DFT results

r2SCAN run on Ba₃Sb₂O₆ (space group No. 12) finished: average Bader volume of Ba = 25.3 Å3, average Bader volume of Sb = 17.5 Å3, average Bader volume of O = 15.9 Å3
r2SCAN+rVV10 run on AcH₂Br (space group No. 164) finished: average Bader volume of Ac = 23.6 Å3, average Bader volume of H = 10.1 Å3, average Bader volume of Br = 38.3 Å3
r2SCAN run on Nb₄C₃S (space group No. 194) finished: average Bader volume of Nb = 11.5 Å3, average Bader volume of C = 11.7 Å3, average Bader volume of S = 18.3 Å3
r2SCAN run on Ti₂Al (space group No. 194) finished: average Bader volume of Ti = 13.7 Å3, average Bader volume of Al = 22.0 Å3
r2SCAN run on Eu₃Pd₂Sn₂ (space group No. 57) finished: average Bader volume of Eu = 22.2 Å3, average Bader volume of Pd = 25.4 Å3, average Bader volume of Sn = 33.0 Å3
r2SCAN+rVV10 run on In₆Te₇ (space group No. 11) finished: average Bader volume of In = 22.8 Å3, average Bader volume of Te = 38.5 Å3
r2SCAN run on Ba₅Ca₄ (space group No. 139) finished: average Bader volume of Ba = 51.9 Å3, average Bader volume of Ca = 61.5 Å3
r2SCAN run on Sc₃SiC (space group No. 63) finished: average Bader volume of Sc = 12.1 Å3, average Bader volume of Si = 32.0 Å3, average Bader volume of C = 18.3 Å3